1. alpha-tungsten diphosphide, (100) slab, thickness t = 11.1 Å: DFT-PBEsol mean NN distance 2.401 angstrom, slab thickness d between the centres of the outermost atoms 9.402 angstrom, shortest nearest-neighbor distance 2.232 angstrom